Simulation summary

formula	symmetry	theory	calculated band-gap energy [eV]
monoclinic RbAlThS₄	P2₁/m, no. 11	HSE06	3.1
monoclinic Ni₅Pt₂	C2/c, no. 15	HSE06	0.0
monoclinic CsK₃Cu₂P₂	Pm, no. 6	HSE06	1.7
monoclinic Ag₂Mg₃F₈	C2/m, no. 12	HSE06	4.6
PdF2-type cobaltous fluoride	-	HSE06	5.0
Hf3SiO8	I-42m	GW (G0W0 from r²SCAN)	6.9
orthorhombic ScHf₅Zn₆	Immm, no. 71	r²SCAN	0.0
monoclinic C₆H₅N₃	P2₁/m, no. 11	HSE06	3.9
hexagonal Y₂Cu₂GeSi	P6̄m2, no. 187	HSE06	0.0
monoclinic Cr₂NiRh₆	C2/m, no. 12	r²SCAN	0.0
tetragonal In₂Ga₂Al	P4/mbm, no. 127	r²SCAN	0.0
β-chromium orthophosphate	-	HSE06	4.3
monoclinic NiSn₃F₉	Cc, no. 9	HSE06	1.5
SrB4S7	Pmn21	HSE06	3.9
trigonal Ca₂Au₆Ge	P3̄m1, no. 164	HSE06	0.0
tetragonal Y₄PtSe₃	I4/mmm, no. 139	HSE06	0.0